1. NaBC (P63/mmc), (11-20) surface, 5.6 Å film: HISS calculated VBM–CBM gap 1.90 eV
2. Mg4HfZr3Rh4Ga4 (P-43m): DFT-HSE06 calculated VBM–CBM gap 0.00 eV
3. bcc Ta: rev-vdW-DF2 calculated VBM–CBM gap 0.00 eV; vs experiment: band gap = 0 eV (a metal, no gap)
4. In2 Mg1 Sr2 (P4/mbm, no. 127): HISS calculated VBM–CBM gap 0.00 eV
5. (010) Co5 Fe1 surface (Cmmm, no. 65), 15.8 Å film: DFT-HSE06 calculated VBM–CBM gap 0.00 eV
6. (11-20) F6 Re1 Zn1 surface (R-3, no. 148), 10.3 Å film: HISS calculated VBM–CBM gap 4.13 eV
7. (100) Ga2 Mg1 Y2 surface (P4/mbm, no. 127), 14.6 Å film: DFT-HSE06 calculated VBM–CBM gap 0.00 eV
8. (010) Au1 Cl2 K1 surface (C2/m, no. 12), 14.8 Å film: DFT-HSE06 calculated VBM–CBM gap 4.84 eV
9. Li1 O2 Rb1 Zn1 (C2/m, no. 12): HISS calculated VBM–CBM gap 4.66 eV
10. Ag6 Ca1 Sr2, film with its surfaces parallel to the (10-10) planes, about 7 Å thick ({11-20} on the underlying hexagonal axes), with Cu for the outermost Ag: HSEsol calculated VBM–CBM gap 0.00 eV
11. Al2 As1 Ga8 P1 Sb8 (Cm, no. 8): DFT-r2SCAN calculated VBM–CBM gap 0.00 eV
12. Ge1 Mg2 N4 Ti1 (Pmn2₁, no. 31): AM05 calculated VBM–CBM gap 2.60 eV
13. Cd2Zn2S3Te (R3m), (11-20) surface, 10.1 Å film: DFT-HSE06 calculated VBM–CBM gap 2.13 eV
14. (11-20) C1 N1 Ta1 W1 surface (P-6m2, no. 187), 5.8 Å film: HISS calculated VBM–CBM gap 0.00 eV
15. (110) In5 S7 surface (C2/m, no. 12), 7.2 Å film: DFT-HSE06 calculated VBM–CBM gap 0.34 eV
16. CaHOF (Pmn21), (100) surface, 5.3 Å film: HLE16 calculated VBM–CBM gap 4.97 eV